Simulation summary

PBEsol predicts that Hf2TaNbC4 (#65) has an atomic volume of 12 Å³/atom.